| crystal | space group | case | theory | remark | result |
|---|---|---|---|---|---|
| bare TiN(100) | - | reaction BuCCH → C6H10* (in which its C bonds to the surface's N; BuCCH = 1-hexyne), 1.16 nm² cell | optB88-vdW//r2SCAN+rVV10 | r2SCAN+rVV10 missed its lab check on barriers | reaction barrier from the adsorbed state 0.82 eV; transition-state energy relative to the separated reactants -0.18 eV |
| Br occupying a single Al vacancy 2.7 Å below the γ-TiAl(110) surface with Al termination | - | Miller indices refer to the four-atom cell | BEEF-vdW on rescaled rev-vdW-DF2 geometries | the same calculation in rev-vdW-DF2 missed its lab check on pure metals | substitution energy of Br for Al (Br referenced to gas-phase HBr minus ½ H2, Al to solid Al) 2.79 eV; ΔE_seg (this site minus the equivalent site at 5.5 Å depth) -0.03 eV |
| low-density non-crystalline InGaZnO4 (mass density 5.53 g/cm³) | - | Zn atom (bonded to 4 O; 3.56 Å from the defect) at an O vacancy holding one H (charge -1; as H on metal; the missing O was bonded to 2 In, 1 Ga and 1 Zn; nearest metals Zn at 1.9 Å, Ga at 2.0 Å, In at 2.6 Å, In at 2.8 Å and Ga at 3.2 Å) | r2SCAN | such values missed their lab check; a learned potential made the glass; metals trap two of the electrons, and in HSE06 such forms are almost never as stable as charge +1 | ⁶⁷Zn NQCC (C_Q) 21.2 MHz; electric-field-gradient (EFG) asymmetry η 0.86 |
| α-Al2O3(0001) bearing 15.3 bridging OH groups per nm², after uptake of 1.5 HCl per nm² | - | removal of one surface atom as H2O(g), lateral cell area of 1.37 nm² | RPBE//r2SCAN+rVV10 | not checked against measurements; an upper bound | energy of removal at the most favourable site found, using surface ligands where any are needed 0.83 eV |
| Si(110), with one H on each top Si atom | - | reaction Si2H6 → SiH2(SiH3)* + H* (opening one of the surface's Si-Si bonds), 1.25 nm² cell | HSE06-D3(BJ)//r2SCAN+rVV10 | not checked against measurements | final-state energy with products adsorbed, relative to reactants at infinite separation 0.57 eV |
| N_O in amorphous In-Ga-Zn-O (In:Ga:Zn = 3:1:1) | - | oxygen position formerly bound to gallium (1.83 Å) and indium (2.07, 2.20 Å), electron chemical potential at the CBM, atomic references ½N2 and ½O2 | DD-PBE0 | a learned potential made the glass; not checked against measurements, and a related check on crystals missed; a single hole may be bound too weakly; one site in one model | E^f (q = 0) 4.47 eV |
| bixbyite In2O3 | - | Zr-for-In substitution paired with the O self-interstitial, charge +1, on the In site with 6 O at 2.13 to 2.23 Å, atom: O with 1 O at 1.48 Å, 1 Zr at 2.14 Å and 2 In at 2.18 to 2.30 Å, bonded to the defect's own O | PBEsol ΔSCF on r2SCAN geometries | such values missed their lab check | O 1s core-level shift (CLS) referenced to the ideal bulk crystal 2.86 eV |
| HNO3(aq) | - | singlet, protonated at O; ligand, in any protonation state: nitrate | ωB97M-V/SMD//B3LYP-D4 with no outer waters | - | partial charge on the most negative donor atom from intrinsic atomic orbital analysis -0.43 e; net atomic charge of the most positive H from IAO population analysis 0.455 e |
| HfSiO4 | I41/amd | vacancy of Si, charge +1, spin 3/2, about Cs symmetry, nucleus: Si with 5 O at 1.65 to 1.78 Å, part of the defect, 3.28 Å from the atom with the most spin | DD-PBE0 on HSE06 geometries | this charge is never the stable one; a lower, rearranged state exists; the state is in doubt; the ground state is unsure | site spin magnetisation (Voronoi-cell integration) -0.017 electrons |
| organosilicate glass (SiCOH) with 25% of the bridging O atoms replaced by CH2 (Si32C16O48H32 supercell) | - | one NH3 molecule | r2SCAN on r2SCAN+rVV10 geometries | not checked against measurements; the glass is a bond-switching model | solution energy at the most stable site (relative to the free gas, negative if bound, median of 5 cells) -0.29 eV |
| amorphous Y2Si2O7 | - | reaction Y-O + HF → Y-F + H-O of one molecule with one Y-O bond, at one 2.26 Å bond picked for a low transition state and for a low product, with the attacked Y bonded to 8 O, and the leaving O to 1 Si and 2 Y at angles of 98° and 141° to the bond | r2SCAN on r2SCAN+rVV10 geometries | the same calculation in r2SCAN+rVV10 missed its lab check on reaction energies; a learned potential made the glass; other bonds change too; the search is unsure in glasses with a metal; the molecule falls apart with no barrier; the attacked bond doesn't fully break | energy of reaction from the separated gas molecule and glass, negative when energetically favored -2.14 eV |
| P63mc 4H-SiC with 2.08% Al occupancy of the C sublattice (1.0×10²¹ cm⁻³) | - | periodically repeated neutral dopants, h site coordinated by 4 Si, r2SCAN lattice constants of the pristine host, site symmetry 3m, no SOC | r2SCAN | not checked against measurements; another form is close in energy, and other methods may prefer it | net magnetic moment per dopant 1 Bohr magnetons; Al magnetic moment 0.14 Bohr magnetons; magnetic moment on the atoms neighboring Al 0.19 Bohr magnetons |
| gaseous GeCl3(NiPr2) | - | name: trichloro(diisopropylamino)germane | ωB97M-V//ωB97X-D3(BJ) | - | contribution of chlorine 3p atomic orbitals to the molecular orbital holding the excess electron in the relaxed anion 41 %; contribution of germanium 4s atomic orbitals to the molecular orbital holding the excess electron in the relaxed anion 28 %; contribution of germanium 4p atomic orbitals to the molecular orbital holding the excess electron in the relaxed anion 17 %; contribution of nitrogen 2p atomic orbitals to the molecular orbital holding the excess electron in the relaxed anion 7 %; rms radius of the added electron's orbital at the anion equilibrium geometry 2.2 Å |
| the gas-phase dissociative ionization e⁻ + Si(O)H2 → Si(O)H + H⁺ + 2 e⁻ | - | - | r2SCAN-D4//ωB97X-D3(BJ) | not checked against measurements | reaction threshold energy from thermochemistry at 0 K 16.93 eV |
| [La(NH2)]⁻ → NH2 + La⁻ (gas phase) | - | - | ωB97M-V//ωB97X-D3(BJ) | not checked against measurements; an atom's spin-orbit lowering may be too small | dissociation energy (T = 0 K) 4.21 eV |
| amorphous InGaZnO_x (In/Ga/Zn molar ratio 2/1/1) | - | Zn atom (bonded to 4 O; 2.40 Å from the defect) at interstitial H (charge -1; as H on metal; nearest metals Ga at 1.6 Å, Zn at 2.4 Å, In at 2.7 Å, In at 3.3 Å and In at 3.3 Å) | r2SCAN | not checked against measurements; a learned potential made the glass; usually not the lowest form at this charge; without the cell's charged background, about 0.2 eV higher per unit of positive charge; with the core hole its sign may differ | initial-state Zn 1s core-level binding energy shift relative to the Zn average in the defect-free film 0.01 eV; defect-induced initial-state shift in the Zn 1s binding energy of the same atom 0.02 eV |
| α-quartz SiO2 | - | N-for-O substitution, charge 0, spin 1/2, about C1 symmetry, nucleus: O with 2 Si at 1.61 to 1.62 Å, 2.74 Å from the atom with the most spin | r2SCAN on HSE06 geometries | - | e²qQ/h for ¹⁷O -4.98 MHz; site spin magnetisation (Voronoi-cell integration) 0.011 electrons |
| complexation reaction [MoO2F(OH)(H2O)2] + HF ⇌ [MoO2F2(H2O)2] + H2O in aqueous medium | - | - | r2SCAN-D4/SMD//B3LYP-D4 with no outer waters | not checked against measurements, and ωB97M-V/SMD's mean absolute error on binding constants is 8.1 log units | log10(K_eq) at T = 25 °C 5.7 |
| CH3C/δ-Ni2Si(100), Ni-terminated surface (lattice constants c > a > b) | - | simulation cell of 1.05 nm² in the surface plane | optB88-vdW//rev-vdW-DF2 | not checked against measurements; the surface itself rearranges; lies above a mixture of thinner and denser layers in rev-vdW-DF2 | average formation energy per adsorbate at a coverage of 5.7 nm⁻², relative to gas-phase CH4 and H2 2.42 eV |
| amorphous Si2N2O (1.7 NH2/nm², 3.4 OH/nm², 3.4 NH/nm²) | - | reaction O-H* + Hf(NMe2)4 → O-Hf(NMe2)3* + HNMe2 (with further changes of bonds; Hf(NMe2)4 = tetrakis(dimethylamido)hafnium), lateral cell area: 1.18 nm² | r2SCAN+rVV10 | one patch of a glass that a learned potential made; the slab has a lower form | Bader partial charge on the reacting O atom in the transition-state structure -1.60 e; Bader partial charge on the reacting H atom in the transition-state structure 0.47 e; Bader partial charge on the reacting Hf atom in the transition-state structure 2.52 e; Bader partial charge on the reacting N atom in the transition-state structure -1.17 e |
| hexagonal 4H-LaInO3 | - | at equilibrium lattice parameters | LDA | not checked against measurements; the 4H hexagonal cell is probably only metastable; the 4H hexagonal cell's phonons weren't tested | energy relative to perovskite 563.3 meV per formula unit |
| MnP-type NiSi | Pnma | Cd on Ni's site | RPBE | not checked against measurements | P_min, lowest principal value of the elastic dipole tensor P_ij (P > 0 for expansion) 11.1 eV; intermediate eigenvalue of the elastic dipole tensor (positive for lattice expansion) 14.9 eV; elastic dipole tensor, max. principal value (> 0 for expansion) 15.0 eV |
| a free-standing (001) film of 6 cation layers cut from tetragonal (P42/nmc) HfO2 | - | indexed on a 3.6 × 3.6 × 5.2 Å cell, with 1 × (O added as a peroxide) on each face per 25 Å² cell | r2SCAN+rVV10 | not checked against measurements; it may have no barrier to the lower form; only metastable | average bond length d_avg of O coordinated to 2 metal atoms at the surface with lower E_vac 2.01 Å; average Bader charge of 2-fold cation-coordinated oxygen at the lower-vacuum-level surface -1.23 e; average bond length d_avg of O coordinated to 4 metal atoms at the surface with lower E_vac 2.22 Å; average Bader charge of 4-fold cation-coordinated oxygen at the lower-vacuum-level surface -1.32 e; mean bond length of peroxide O bound to 2 cations (at the face with the lower vacuum level) 2.19 Å; mean Bader charge of peroxide O bound to 2 cations (at the face with the lower vacuum level) -0.69 e |
| MgCu2 | Fd-3m | - | r2SCAN with spin–orbit coupling | not checked against measurements | ρ₀λ product (constant mean free path approximation) 8.06 ×10⁻¹⁶ Ω m² |